We ran HSE06 ΔSCF on r2SCAN+rVV10 geometries on a surface Ga atom (bonded to 5 O; 4.4 Å below the adsorbate-free surface's top heavy atom) beside intact adsorbed SiHCl3 on amorphous InGaZnO4 with 6.9 OH per nm² (coverage 0.86 per nm²) (remark: its lab check passed, but had no case like this; one small patch, and a learned potential made the glass; the surface is metastable, as it has a lower form; its calibration, in a metal, may not carry over; at best metastable, as a reacted form is lower; a bond of the surface opens) and found that its gallium 2p3/2 ionisation energy referred to the adsorbate-free surface's vacuum level after calibration against a single measured line is 1121.98 eV.